Simulation summary

Q: What does PBEsol give for GeLaNPt (space group No. 129)?
A: The lattice parameter along the a axis is 3.956 Å, the c lattice constant is 8.793 Å, the mass density is 10.15 g cm⁻³, the average distance from each atom to its closest neighbor is 2.140 Å and the average distance from Pt to its 8 nearest neighbors is 2.638 Å.